{"compound": "Ba2Zn2Sb2O", "space_group": "P63/mmc, No. 194", "method": "Boltzmann equation in r2SCAN+rVV10", "κL anisotropy (max/min) at 300 K from the r²SCAN phonon BTE": 1.30, "minimum over directions of the lattice thermal conductivity κl at 300 K from r2SCAN Boltzmann transport [W/m·K]": 2.79, "average frequency-normalised phonon broadening at 300 K from r2SCAN including dispersion interactions [%]": 1.6, "average κL at 300 K (BTE, r2SCAN) [W/m·K]": 3.35}
{"compound": "Rh2TeO6", "space_group": "P42/mnm", "system": "(210) surface", "method": "r2SCAN+U", "γ_surf [J/m²]": 1.35}